Computed values

intermetallic Fe₇Ni (Pmmm) by r²SCAN+rVV10 → net spin moment 2.48 Bohr magnetons per atom
calcium tantalum oxide CaTa₂O₆ (P4/mmm), fixed SrTa₂O₆ cell by HSE06 → K0 206 GPa
tungsten hafnium sulfide WHfS₄ (P6̄m2), fixed WMoS₄ cell by rev-vdW-DF2 → average nearest-neighbor distance ⟨dNN⟩ 2.444 Å, average Hf-site bond length (6 nearest neighbors) 2.475 Å
ilmenite-type ZnSiO3 (R-3), +3.6% uniaxial strain along [0001], other dimensions held by r²SCAN → conduction-band effective mass 0.35 mₑ
P₃Cl₁₄Br (I4/m), -3% strain applied along the [110] axis by HSE06 → length of lattice vector c 12.78 Å, calculated density 2.182 g/cm^3, average nearest-neighbor distance ⟨dNN⟩ 2.108 Å, shortest bond length from P to its first coordination sphere 1.943 Å, maximum distance from P to its first-shell neighbors 2.144 Å
Ti5MoRu4 (P4/mmm) by PBEsol+DMFT → maximum long-time d-shell magnetic moment in the paramagnetic phase 0.185 Bohr magnetons, max. instantaneous d moment 1.774 Bohr magnetons, mass enhancement m*/m 1.135
C₃₀H₁₈ (P2₁/c), 6 GPa by SCC-DFTB+LJ (tight binding) → direction-averaged hole mass mh (harmonic mean) 2.266 mₑ
trigonal BaSi₂ by vdW-DF-C09 → calculated VBM–CBM gap 0.00 eV; vs experimental value: BaSi2 (orthorhombic): band gap 1.3 eV (polycrystal, resistivity vs temperature)